We ran r²SCAN+rVV10//rev-vdW-DF2 on splitting of CHCHCHCCHCH* into co-products CHCHCCH* and C2H2* on the (10-11) face of ruthenium (remark: the same calculation in rev-vdW-DF2 missed its lab check) and found that its activation barrier from the adsorbed reactant is 0.71 eV.